{"compound": "Ga4Au3Sr", "space_group": "P4/mmm", "system": "(211) slab", "method": "r²SCAN", "surface energy γ [J m-2]": 0.8}
{"compound": "Ti6Sr2O11N2", "space_group": "Cm", "method": "r2SCANh", "ion-clamped dielectric constant": 5.31, "lowest Γ-point optical vibrational wavenumber [1/cm]": 73, "maximum zone-center phonon frequency with LO-TO splitting [1/cm]": 936}
{"compound": "ScAgCs2Cl6", "space_group": "Fm-3m", "method": "HSE06", "highest Γ-point phonon frequency without LO–TO splitting (HSE06) [1/cm]": 290, "absolute Raman efficiency of the dominant line above 50 cm⁻¹ at the HSE06 level [10⁻⁹ per cm and steradian]": 90.4, "total Raman scattering efficiency above 50 cm⁻¹ (HSE06, LO modes excluded) [10⁻⁹ per cm and steradian]": 138.0, "integrated intensity of the strongest Raman mode normalized to the total spectral area, calculated with HSE06 [%]": 66, "ω of the strongest Raman mode in HSE06 [1/cm]": 290}
{"compound": "Sn2Mg6Ge", "space_group": "P-3m1", "method": "r²SCAN", "magnetic moment per atom [Bohr magnetons per atom]": 0.0}
{"compound": "La2BaO4", "space_group": "Fd-3m", "method": "HSE06", "phonon thermal conductivity along a at room temperature from the BTE with HSE06 force constants [W m-1 K-1]": 7.00, "κ_lat along the b axis at room temperature from the phonon Boltzmann equation in HSE06 [W m-1 K-1]": 7.00, "BTE-predicted c-direction phonon thermal conductivity κ_ph at room temperature in HSE06 [W m-1 K-1]": 7.00, "Λ_50 at room temperature (phonon BTE, HSE06) [nm]": 96.8, "directionally averaged lattice thermal conductivity κ_L of the isotopically pure crystal at room temperature from the HSE06 phonon BTE [W m-1 K-1]": 7.02, "relative contribution of four-phonon processes to the scattering of heat-carrying modes at room temperature, from the Boltzmann transport equation with HSE06 [%]": 4.3}
{"compound": "ScBC", "space_group": "P63/mmc", "method": "r²SCAN", "atomic volume [Å³/atom]": 9}
{"compound": "In3SbSe2", "space_group": "I4/mmm", "method": "r2SCAN+rVV10", "K_0 [GPa]": 60}
{"compound": "Nb2Se9", "space_group": "P-1", "method": "r2SCAN+rVV10", "density ρ [g/cm^3]": 5.21, "ΔE vs. competing phases [meV atom⁻¹]": -6, "cohesive energy (E_coh) [eV/atom]": 4.03}
{"compound": "Ga3Co7", "space_group": "C2/m", "method": "r2SCAN+DMFT at 600 K with a fixed double counting, paramagnetic, with an assumed rate for phonons", "ρ(T = 600 K) calculated within DMFT [μΩ-cm]": 139}
{"compound": "CuBaCl3", "space_group": "P21/c", "method": "Boltzmann equation in r2SCAN+rVV10", "average phonon broadening relative to mode frequency at room temperature from the BTE with the r2SCAN functional [%]": 9.70}
{"compound": "spinel Sn3N4", "method": "r2SCAN+rVV10", "calculated minimum direct energy gap [eV]": 0.97, "experiment": "band gap 1.55 eV (γ, spinel)"}
{"compound": "AuNiRb2O4", "space_group": "Amm2", "method": "r²SCAN", "atomic volume [Å³/atom]": 21}
{"compound": "V3Te2", "space_group": "I4/mmm", "method": "r2SCAN+rVV10", "hyperbolic bandwidth [eV]": 0.00, "C*_ab": 2, "CIE L*": 77, "CIELAB a*": 1, "b* color value (+ yellow, − blue)": 2, "smallest principal plasma frequency ħω_p [eV]": 0.41}
{"compound": "GaNb6C4", "space_group": "Cmcm", "method": "r2SCAN, for the best-conducting or the mean polarisation", "remark": "above a zero of ε1 at 0.42 eV that is too damped to count", "lowest plasmon energy ħω_p (highest-conductivity or averaged polarization) [eV]": 21.94}
{"compound": "BeCN2", "space_group": "I-4m2", "system": "(100) surface", "method": "r²SCAN", "E_vac − E_VBM [eV]": 6.3}
{"compound": "MnNi7", "space_group": "Fm-3m", "method": "r2SCAN+DMFT at 600 K with a fixed double counting, paramagnetic, with an assumed rate for phonons", "remark": "sensitive to the assumed scattering", "S (DMFT, 600 K) [uV/K]": -16.9}